First-principles data

At the r²SCAN+rVV10 level, a free-standing (100) film of 6 cation layers cut from polar orthorhombic (Pca21) HfO2 (polar axis c, with 2 × (O replaced by 2 F) on each face per 25 Å² cell) (remark: not checked against measurements; the k-mesh can miss a band edge) shows a χ (bulk CBM, two-surface average) of 4.47 eV.
According to r²SCAN + defect scattering theory, interstitial F in Ru2Al3 [I4/mmm] (remark: not checked against measurements) has a Δρ0,avg/c in the dilute limit of 41.9 μΩ cm per at.%, a Δρ0,a/c in the dilute limit of 21.7 μΩ cm per at.% and a Δρ0,c per at.% in the dilute limit of 82.3 μΩ cm per at.%.